{"compound": "marcasite-type RuAs2", "system": "neutral vacancy on the ruthenium sublattice (V_Ru), Ru-rich", "method": "DFT (r2SCAN)", "formation enthalpy [eV]": 3.33}
{"compound": "(101) melilite-type Y2Be2GeO7 surface", "system": "top layer Y, then O, from the bulk band edges", "method": "hybrid DFT (HSE06)", "electron affinity (EA) [eV]": 1.08}
{"compound": "zircon-type HfSiO4", "system": "vacancy–vacancy complex (V_Hf–V_O)", "method": "PBE0", "remark": "v_Hf(-4) may not be converged", "binding energy (positive = bound) for (V_Hf–V_O)[−2] from V_Hf[−4] + V_O[+2] [eV]": 3.80, "binding energy (positive = bound) for (V_Hf–V_O)[−3] from V_Hf[−4] + V_O[+1] [eV]": 2.66}
{"compound": "ordered ZrSe0.5S1.5", "space_group": "#12", "system": "niobium at the zirconium position (Nb_Zr), 4i site at (0.25, 0, 0.12)", "method": "r2SCAN+rVV10 with HSE06 band edges", "(0/+1) CTL above the VBM [eV]": 0.92, "(0/+1) CTL below the CBM [eV]": 0.42, "(−1/0) CTL above the VBM [eV]": 1.17, "(−1/0) CTL below the CBM [eV]": 0.17}
{"compound": "(101) ordered MgTe0.5S0.5 surface", "space_group": "#122", "system": "top layer a half-occupied layer of Mg, then Te", "method": "r2SCAN+rVV10", "γ_surf [J m⁻²]": 0.74}
{"compound": "corundum-type Mg4Ta2O9", "space_group": "P-3c1", "system": "self-trapped hole", "method": "DFT (r2SCAN)", "energy gain upon self-trapping [eV]": 0.86, "energy level above the valence band maximum [eV]": 2.28, "lattice distortion energy [eV]": 1.42, "hopping energy barrier E_hop [eV]": 0.32}
{"compound": "(210) barite-type BaSeO4 surface", "system": "top layer O, then O and 2 O", "method": "DFT (r2SCAN)", "energy of filled surface states above the top of the valence band [eV]": 0.53, "isotropic part of the surface stress tensor (positive for tension) [N/m]": 1.0}
{"compound": "YTi2O5 (yttrium titanium oxide)", "space_group": "#59", "method": "r2SCAN+U", "Ti magnetic moment [μB]": 0.33}
{"compound": "alpha-quartz SiO2", "space_group": "#154", "system": "vacancy on the silicon sublattice (V_Si)", "method": "hybrid DFT (HSE06)", "remark": "shallow levels aren't counted", "highest stable q [e]": 0}
{"compound": "intermetallic SrAg5", "space_group": "#191", "system": "neutral vacancy on the strontium sublattice (V_Sr), Sr-rich", "method": "DFT (r2SCAN)", "formation energy without structural relaxation [eV]": 2.67, "change in net magnetisation [μB]": 0.0}
{"compound": "C8H8Cu3I3N6S", "space_group": "#2", "method": "r2SCAN+rVV10", "computed energy gap [eV]": 2.20}
{"compound": "LiNdTi2O6 (lithium neodymium titanium oxide)", "space_group": "#26", "system": "(100) surface plane, top layer a half-occupied layer of LiO, then O", "method": "DFT (r2SCAN)", "perpendicular relaxation of the outermost lithium atoms away from the slab's central plane [angstrom]": -0.48, "perpendicular relaxation of the outermost oxygen atoms away from the slab's central plane [angstrom]": 0.03}
{"compound": "Zr2NbSe6 (zirconium niobium selenide)", "space_group": "#12", "method": "r2SCAN+rVV10", "overall nucleus-to-nucleus thickness of the 2D sheet [angstrom]": 3.23, "layer strain upon isolation from the bulk [%]": 0.0, "repeat distance per layer in the bulk [angstrom]": 6.36, "minimum interatomic separation between neighbouring layers [angstrom]": 3.76}
{"compound": "cubic ZrOS", "system": "iron at the zirconium position (Fe_Zr)", "method": "r2SCAN with HSE06 band edges", "PL FWHM (300 K, hole capture, initial charge -2) [eV]": 0.39}
{"compound": "Y3O4Br", "space_group": "#63", "system": "vacancy on the bromine sublattice (V_Br)", "method": "DD-RSH-CAM", "remark": "further charges may be stable", "(0/+1) CTL above the VBM [eV]": 5.22, "(0/+1) CTL below the CBM [eV]": 1.97, "(−1/0) CTL above the VBM [eV]": 5.99, "(−1/0) CTL below the CBM [eV]": 1.20}
{"compound": "La4Bi2S9 (lanthanum bismuth sulfide)", "space_group": "#62", "system": "holmium at the lanthanum position (Ho_La), 4c site (0.05, 0.25, 0.24), most favorable growth conditions for this defect", "method": "r2SCAN+rVV10 with HSE06 band edges", "energy of formation for net charge +2 with the electron chemical potential at the VBM [eV]": -0.14, "energy of formation for net charge 0 with the electron chemical potential at the VBM [eV]": 0.43}
{"compound": "AgBi2Se3Cl", "space_group": "#11", "system": "vanadium at the bismuth position, 2e site, x = 0.53, y = 0.25, z = 0.34, in the growth limit that most favours the defect", "method": "r2SCAN+rVV10 with HSE06 band edges", "energy of formation for net charge +2 with the electron chemical potential at the VBM [eV]": 0.63, "energy of formation for net charge +1 with the electron chemical potential at the VBM [eV]": 0.81, "energy of formation for net charge 0 with the electron chemical potential at the VBM [eV]": 1.29, "energy of formation for net charge -1 with the electron chemical potential at the VBM [eV]": 2.00}
{"compound": "SbSiSe3", "space_group": "R-3", "system": "(10-17) surface, ending in Se over Se (out of SiSe), Si (out of SiSe), SbSe and Se", "method": "r2SCAN+rVV10", "computed E_g,surf [eV]": 0.73}
{"compound": "NiMnS4 (nickel manganese sulfide)", "space_group": "#12", "method": "r2SCAN+rVV10", "overall nucleus-to-nucleus thickness of the 2D sheet [angstrom]": 2.57, "repeat distance per layer in the bulk [angstrom]": 5.36, "minimum interatomic separation between neighbouring layers [angstrom]": 3.40}
{"compound": "KLiYF5 (potassium lithium yttrium fluoride)", "space_group": "#14", "system": "barium at the potassium position (Ba_K), growth conditions most conducive to defect formation", "method": "r2SCAN with HSE06 band edges", "formation energy with the Fermi level at midgap [eV]": -2.25}
{"compound": "Ba2V2O7 (barium vanadium oxide)", "space_group": "#12", "system": "(010) surface plane, top layer Ba, then 2 O", "method": "DFT (r2SCAN)", "computed E_g,surf [eV]": 3.71}
{"compound": "monoclinic ZrO2", "space_group": "P21/c", "system": "N on O's site next to a vacancy of O", "method": "hybrid DFT (HSE06)", "remark": "N_O–v_O(+6) may not be converged", "spin magnetic moment in the +6 charge state [μB]": 1}
{"compound": "SrRuO3", "space_group": "R-3c", "system": "dilute Cu solute", "method": "DFT (r2SCAN)", "remark": "it replaces Ru; with a chemical potential of -1.2 eV for the replaced atom", "solution energy relative to the elemental solute [eV]": -0.57}
{"compound": "Sr2ScSbO6", "space_group": "P21/c", "system": "Sr vacancy", "method": "r2SCAN with HSE06 band edges", "ZPL energy for electron capture by the -1 charge state [eV]": 4.48, "relaxation energy for electron capture in charge state -1 [eV]": 1.15, "mean energy of the phonons coupled to electron capture by a center of charge -1 [meV]": 56, "Huang–Rhys factor (lower bound) for electron capture in the -1 charge state": 20.6, "classical CC-diagram barrier to nonradiative electron trapping by a defect of charge -1 [eV]": 2.41, "vertical emission energy for radiative electron capture by the -1 state [eV]": 3.33}
{"compound": "Ir3Si5 (iridium silicide)", "space_group": "#14", "system": "indium at the silicon position (In_Si), on the 4e position, fractional coordinates 0.45, 0.22, 0.31", "method": "hybrid DFT (HSE06)", "(−1/0) CTL above the VBM [eV]": 0.01, "(−1/0) CTL below the CBM [eV]": 1.49}
{"compound": "Sr7Hf(BO3)6", "space_group": "R-3", "system": "Be on B's site", "method": "r2SCAN with HSE06 band edges", "ZPL energy for electron capture by the 0 charge state [eV]": 4.64, "relaxation energy for electron capture in charge state 0 [eV]": 1.42, "mean energy of the phonons coupled to electron capture by a center of charge 0 [meV]": 64, "Huang–Rhys factor (lower bound) for electron capture in the 0 charge state": 22.3, "classical CC-diagram barrier to nonradiative electron trapping by a defect of charge 0 [eV]": 1.81, "vertical emission energy for radiative electron capture by the 0 state [eV]": 3.22}
{"compound": "NaZnPO4", "space_group": "#14", "system": "nitrogen at the oxygen position (N_O), on the 4e position, fractional coordinates 0.31, 0.64, 0.09", "method": "hybrid DFT (HSE06)", "(0/+1) CTL above the VBM [eV]": 0.75, "(0/+1) CTL below the CBM [eV]": 5.12, "(−1/0) CTL above the VBM [eV]": 2.93, "(−1/0) CTL below the CBM [eV]": 2.93}
{"compound": "AgInS2", "space_group": "Pna21", "system": "In vacancy", "method": "r2SCAN with HSE06 band edges", "remark": "further charges may be stable", "number of unpaired electrons (q = -3)": 0.00}
{"compound": "(104) ordered ScIn0.75Al0.25 surface", "space_group": "#123", "system": "top layer Sc4In3Al, then Sc4In3Al", "method": "DFT (r2SCAN)", "work function Φ [eV]": 4.01}
{"compound": "Al4SiO8", "space_group": "#12", "system": "titanium at the aluminum position (Ti_Al), 4i site at (0.24, 0, 0.64)", "method": "r2SCAN with HSE06 band edges", "number of unpaired electrons (q = +1)": 0.00, "number of unpaired electrons (q = 0)": 1, "number of unpaired electrons (q = -1)": 2}
{"compound": "(001) NiSb2F8 surface", "space_group": "#15", "system": "top layer F, then F, from the bulk band edges", "method": "hybrid DFT (HSE06)", "VBM depth below vacuum [eV]": 8.64}
{"compound": "Cu2CdSiSeS3", "space_group": "#8", "system": "chromium at the copper position (Cr_Cu)", "method": "r2SCAN with HSE06 band edges", "remark": "further charges may be stable", "number of unpaired electrons (q = +1)": 4, "number of unpaired electrons (q = 0)": 5}